DFT results

With r²SCAN ΔSCF on HSE06 geometries, we obtain for a Si atom (bonded to 3 Si at 2.34 to 2.39 Å; 0.0 Å from the defect's centre; 0.8 Å into the Si from the interface) at a Si dangling bond (backed by three Si, a centre of the Pb family) (charge -1; 0.8 Å into the Si from the interface) in a stack of SiO2 on Si(001) (remark: atoms' shifts narrowly missed their lab check; one small model of the interface; the frozen core made Si's shifts 12% too large in test molecules) a Si 2p CLS vs. the same atom with the defect absent of -1.62 eV.
With r²SCAN ΔSCF on HSE06 geometries, we obtain for a Si atom (bonded to 4 O at 1.58 to 1.81 Å; 3.9 Å from the defect's centre; 3.0 Å into the amorphous SiO2 from the interface) at an O vacancy (charge +1; spin moment 1 μB; 4.6 Å into the amorphous SiO2 from the interface) in a stack of 4H-SiC(1-100) with an overlayer of SiO2 (remark: atoms' shifts narrowly missed their lab check; one small model of the interface; the mean of any spin-split line; atoms move off their sites; the frozen core made Si's shifts 12% too large in test molecules; includes this model's interface dipole; not converged with the cell's size) an E_B(Si 2p) − ⟨E_B⟩(Si 2p inside defect-free 4H-SiC) of 3.59 eV.